PBEsol on HSE06 geometries gives interstitial nitrogen adjacent to titanium at the hafnium position in monoclinic hafnium(IV) oxide (charge +2, spin 1/2, about C1 symmetry, nucleus: Hf with 7 O at 2.03 to 2.29 Å and 1 N at 2.93 Å, 2.93 Å from the atom with the most spin) a N↑ − N↓ in the atom's Voronoi cell of 0.010 electrons.
PBEsol on HSE06 geometries predicts that titanium at the silicon position adjacent to a carbon-on-silicon antisite defect in 4H-carborundum (4H polytype, charge -1, spin 1/2, on the quasi-cubic site of Si and the quasi-cubic site of Si, about C1 symmetry, nucleus: Si with 4 C at 1.84 to 1.90 Å, 3.17 Å from the atom with the most spin) has a N↑ − N↓ in the atom's Voronoi cell of 0.009 electrons.
PBEsol on HSE06 geometries gives substitutional tellurium adjacent to substitutional gold in elemental silicon-I (charge 0, spin 1/2, about Cs symmetry, nucleus: Te with 3 Si at 2.56 to 2.57 Å and 1 Au at 2.75 Å, part of the defect, 2.75 Å from the atom with the most spin) a N↑ − N↓ in the atom's Voronoi cell of 0.010 electrons.